First-principles data

Formula; Space group; System; Theory; Remark; Result
monoclinic HfO2; -; Rh_{Hf} center, charge +2, spin 3/2, about C1 symmetry, nucleus: O with 1 Rh at 1.90 Å and 2 Hf at 2.11 to 2.17 Å, 1.9 Å from the atom with the most spin; DD-PBE0 on HSE06 geometries; a lower, rearranged state exists; "a_iso(¹⁷O) -4.19 MHz; ¹⁷O anisotropic HFCC A_aniso (A∥ = A_iso + 2A_aniso) -8.71 MHz; ¹⁷O quadrupole coupling constant -6.21 MHz; atomic spin population (Voronoi partitioning) 0.145 electrons"
monoclinic O2Zr; P21/c, No. 14; Ru_{Zr} center, charge -1, spin 1/2, about C1 symmetry, nucleus: O with 3 Zr at 2.14 to 2.26 Å and 1 Ru at 2.16 Å, 2.16 Å from the atom with the most spin; r2SCAN on HSE06 geometries; in a test radical the isotropic part was over 25% off the all-electron value; "a_iso(¹⁷O) -11.9 MHz; ¹⁷O anisotropic HFCC A_aniso (A∥ = A_iso + 2A_aniso) -4.56 MHz"